Calculated properties

Calculations on an O vacancy in the near-interface region of amorphous Al2O3 on a single WSe2 layer (at a depth of 4.8 Å in amorphous Al2O3 from interface 1, 3-fold coordinated by Al) with HISS (remark: one site in one model; one charge is only metastable; includes a wider rearrangement of the stack; a lower structure may be missing; the same calculation in HSE06 missed its lab check) yield an ε(+2/+1) − E_VBM (monolayer WSe2) of 1.99 eV.